formation of Al(N(CH3)2)3Cl* and TiCl3* from Al(N(CH3)2)3* and TiCl4* on the Al termination of Al3Ti(110)
functional: harmonic transition-state theory on RPBE//rev-vdW-DF2
log10 of the forward rate constant in s⁻¹ (200 °C, per site at unit coverages): 0.0
log10 of the forward rate constant in s⁻¹ (300 °C, per site at unit coverages): 2.4
log10 of the forward rate constant in s⁻¹ (400 °C, per site at unit coverages): 4.0
log10 of the backward rate constant in s⁻¹ (300 °C, per site at unit coverages): 8.3

baddeleyite (ZrO2), Zr vacancy, charge -3, spin 1/2, about C1 symmetry, nucleus: Zr with 7 O at 2.07 to 2.25 Å, 3.2 Å from the atom with the most spin
functional: HSE06
remark: this charge is never the stable one; the isotropic part is numerically unsure by about 3 MHz; the isotropic part lacks core polarization
isotropic ⁹¹Zr hyperfine coupling a: 2.13 MHz

atomic Br adsorbed on Mo(110)
functional: RPBE//rev-vdW-DF2
remark: the same calculation in rev-vdW-DF2 missed its lab check
adsorption energy (negative if bound): -3.45 eV
formation energy (against HBr(g) and H2(g)): -1.86 eV

Ti(CH3CH(CH3)OH)(CH3CH(CH3)O)3(NH) adsorbed on N/Ti-terminated TiN(100)
functional: optB88-vdW//rev-vdW-DF2
remark: the same calculation in rev-vdW-DF2 missed its lab check
formation energy (against Ti(s), CH4(g), H2O(g), NH3(g) and H2(g)): 0.00 eV

diffusion of the W self-interstitial along the (114)[1-10] symmetric tilt grain boundary in C11b WSi2
functional: r2SCAN
remark: not checked against measurements
segregation energy from the same defect in bulk WSi2 (negative if bound): -6.05 eV

otherwise chlorine-covered silicon (001)-(2×1) surface, reaction GeH4(g) → GeH3* + H* (dissociative adsorption) at the two atoms of one dimer (bare Si and bare Si), 2.36 nm² cell
functional: RPBE//r2SCAN+rVV10
remark: r2SCAN+rVV10 missed its lab check on barriers
activation barrier (from the adsorbed state): 0.28 eV
transition-state energy (relative to the separated reactants): 0.20 eV
reverse barrier: 1.99 eV

Mg + Ti system (two neutral atoms in free space), lowest electronic state found, head-on collision, by centre-of-mass energy
functional: scalar-relativistic PBE0
remark: not checked against measurements
distance of closest approach (at 1 eV): 2.157 Å
distance of closest approach (at 3 eV): 1.885 Å
distance of closest approach (at 10 eV): 1.506 Å
distance of closest approach (at 30 eV): 1.197 Å
distance of closest approach (at 100 eV): 0.904 Å
distance of closest approach (at 300 eV): 0.627 Å

bare amorphous InGaZnO4, reaction Ta(NMe2)5 → Ta(NMe2)4* + NMe2* (dissociative adsorption), 1.16 nm² cell
functional: r2SCAN+rVV10
remark: not checked against measurements; one patch of a glass that a learned potential made; other bonds change too
reaction energy (from the separated reactants to the product): -3.79 eV

tetragonal GeO2, Ge-site Zr, charge 0, atom: Ge with 6 O at 1.86 to 1.92 Å, 2.9 Å from the defect
functional: PBEsol ΔSCF on r2SCAN geometries
remark: such values missed their lab check
core-level Ge 2p binding-energy shift (relative to the perfect crystal): -0.08 eV

an isolated pair of neutral C and Si atoms, lowest electronic state found, relative to the separate atoms
functional: scalar-relativistic PBE0
remark: not checked against measurements
interaction energy (0.3 Å apart): 917.8 eV
interaction energy (0.35 Å apart): 639.4 eV
interaction energy (0.4 Å apart): 453.7 eV
interaction energy (0.45 Å apart): 328.2 eV
interaction energy (0.5 Å apart): 242.0 eV
interaction energy (0.6 Å apart): 139.4 eV

orthorhombic Pca2₁ HfO2, (101) film at +2% biaxial strain, uniform polarization reversal through the tetragonal structure
functional: r2SCAN+rVV10
mean travel of the anions relative to the cations: 0.535 Å
effective charge of an anion over its travel: -1.92 e

one Sb atom on free-standing monolayer 1H-WSe2 with one Se vacancy in the upper face, at the transition state for passing through
functional: r2SCAN+rVV10
net spin moment: 1 μB